Computed values

With HSE12s, we obtain for Ga2LaPdPt [P4/nmm] a theoretical band gap of 0.0 eV. Calculations on the (100) facet of RhV [Cmmm] (11.5 Å film) with HSE yield a theoretical band gap of 0.0 eV.